Computed values

Compound; Space group; System; Functional; Remark; Result; experiment
Cd3MgS2Se2; R3m; -; DFT-PBEsol; doubtful; "ε∞ (isotropic average) 6.309; n_avg (long-wavelength limit, mean over directions) 2.512"; -
CuHg2AlSe4; I-42m; -; DFT-HSE06; -; theoretical Eg (direct) 0.853 eV; -
RbFeS2; C2/c; -; r²SCAN+rVV10; -; net magnetization 0.00 μB per atom; -
FeB-type HfSi; -; biaxially strained by +1.5% in the (100) plane; DFT-r2SCAN; -; "distance from Si to its farthest first-shell neighbor 2.873 angstrom; (100) out-of-plane strain -1.154 %"; -
ordered Cd0.75Zn0.25Te; P3m1; -; PET-OMat-S (machine-learned potential); without LO-TO splitting; highest optical phonon frequency at Γ 169 1/cm; -
AuAl4Si; P4/mmm; -; PET-OMat-S (machine-learned potential); -; "GH 33.91 GPa; Hill-averaged Young's modulus 90.41 GPa; elastic tensor component C11 138.7 GPa; elastic tensor component C12 55.42 GPa; elastic tensor component C13 71.08 GPa; elastic tensor component C33 142.4 GPa"; -
wurtzite CdSe; -; -; DFT-HSE06; -; theoretical band gap Eg 1.58 eV; band gap 1.74 eV (α, 298 K)
Zn3Se2Te; Imm2; -; SevenNet-0 (machine-learned potential); -; "GH 17.90 GPa; Hill-averaged Young's modulus 48.21 GPa; Voigt-Reuss-Hill Poisson ratio ν_VRH 0.347; longitudinal wave velocity of the polycrystalline aggregate 3.825 km s⁻¹; transverse sound velocity vt of the polycrystalline aggregate 1.851 km s⁻¹; Debye temperature from elastic constants 210.4 K"; -